Computed values

Crystal  Case  Theory  Remark  ¹⁷O isotropic hyperfine coupling constant [MHz]  Anisotropic ¹⁷O hyperfine coupling constant b (A∥ = a + 2b) [MHz]  e²qQ/h for ¹⁷O [MHz]  Integrated spin magnetization in the atom's Voronoi volume [electrons]
alpha-quartz SiO$_2$  substitutional Sn on the Si site paired with an interstitial F atom, charge 0, spin 1/2, about C1 symmetry, nucleus: O with 1 Si at 1.68 Å and 1 Sn at 2.07 Å, with the most spin  DD-PBE0 on HSE06 geometries  HSE06, which gave the structure, may spread the hole too far  -62.2  -124  -11.7  0.776